MACE-MPA-0 (machine-learned potential) run on Cr4ZnGaS8 (#119), Zn_i⁰ defect, 28-site supercell, all Δμ = 0 relative to the elemental phases finished: E_form = 1.8 eV
hybrid DFT (HSE06) run on Sc3Hf4Zr4 (P-1), neutral Sc vacancy (next to 5 Hf, 2 Sc and 5 Zr), 44-atom cell, from the pure elements (remark: doubtful: it includes the strain energy of another functional's geometry) finished: E_form = 2.1 eV
DFT (r2SCAN) run on WCr2PtN (P4/mmm), neutral Cr vacancy, 40-atom cell, from the pure elements finished: E_form = 0.6 eV
DFT (r2SCAN) run on Sc2Cu2Bi (#127), V_Cu⁰ defect, 30-site supercell, all Δμ = 0 relative to the elemental phases finished: E_form = 0.6 eV